Simulation summary

* La6Pb3O2 (I4/mmm): r2SCAN density of states N(E) averaged over approximately E_F ± 0.4 eV 0.495 states/eV per atom
* Mg2Pt2Ga (C2/m): PBEsol density of states N(E) averaged over approximately E_F ± 0.4 eV 0.320 states/eV per atom
* W3TaSi2C6 (P3m1): LDA density of states N(E) averaged over approximately E_F ± 0.4 eV 0.459 states/eV per atom
* Pd8B3C (P422), same cell size and shape as Co8B3C: HISS density of states N(E) averaged over approximately E_F ± 0.4 eV 0.240 states/eV per atom